Formula & Symmetry & Case & Theory & Remark & Valence band maximum below the vacuum level [eV] & experiment \\
\hline
hexagonal lutetium sesquioxide & - & (0001) face, 5.7 Å film & WC & - & 6.4 & - \\
BiSbTe3 & - & neutral Bi-on-Sb antisite in a sheet, 20-atom cell & PBE+D3(BJ) & - & 5.2 & - \\
diamond-cubic Ge & Fd-3m & (001) surface, 8.6 Å film, hydrogen-capped & HSE & - & 5.2 & - \\
rock-salt AgCl & Fm-3m & (001) surface, 14.0 Å film & r²SCAN & - & 5.7 & AgCl (Fm-3m): ionisation energy = 7.55 eV (UPS) \\
GaAl$_3$AsSb$_3$ & R3m & (11$\bar{2}$0) face, 6.5 Å film & DFT-LDA & - & 5.0 & - \\
Sb2SSeTe & - & neutral Te vacancy defect (6-fold site) in a sheet, 20-atom cell & GGA-PBEsol & doubtful & 5.1 & - \\
Sn2GeZnO4 & Pm & sheet, 1 layer & r2SCAN+rVV10 & doubtful & 5.1 & - \\
zirconium orthogermanate & I$\bar{4}$m2 & (100) face, 3.9 Å film & GGA-PBEsol & - & 7.7 & - \\